Calculated properties

| Crystal | Case | Functional | Remark | EA [eV] |
|---|---|---|---|---|
| InGaTe2 | two-dimensional (2D) nanosheet | DFT-PBE | doubtful | 4.2 |
| WMoS4 | two-dimensional (2D) nanosheet, ε_xx = +2%, other strain components zero, x ∥ shortest lattice vector | LAK | - | 4.2 |
| AlBN2 | sheet | DFT-r2SCAN | - | 1.6 |
| ZrSn3S8 | two-dimensional (2D) nanosheet | DFT (LDA) | - | 6.2 |
| HfZrSnSe6 | sheet, +1.5% biaxial strain in its plane | DFT (LDA) | - | 5.6 |
| InGaSe2 | two-dimensional (2D) nanosheet, uniaxial ΔL/L_0 = -1.6% along the in-plane direction orthogonal to a shortest lattice vector | DFT-PBE | doubtful | 4.3 |
| SnCdSeTe | two-dimensional (2D) nanosheet | DFT-r2SCAN | - | 3.7 |
| MoSSe | two-dimensional (2D) nanosheet | DFT-PBE | doubtful | 4.4 |
| TiSn2S4Se2 | two-dimensional (2D) nanosheet | DFT-r2SCAN | doubtful | 5.8 |
| CaHBr | two-dimensional (2D) nanosheet | PBE0@PBE | - | 1.5 |
| NbSeSCl2 | two-dimensional (2D) nanosheet, in the NbSeSBr2 lattice | PBE0@PBE | - | 2.9 |
| Hf3Se5S | two-dimensional (2D) nanosheet, biaxial in-plane strain ε = +2.4% | DFT-PBE | - | 4.9 |